Computed values

formula  space group  method  remark  Ag2HgGeTe4–Ag2HgGeS4 mixing energy (I-4 endmembers as reference) [meV/atom]
Ag2GeHgS3Te  P1, no. 1  PBEsol+D3(BJ)  doubtful: it includes the strain energy of another functional's geometry  9.087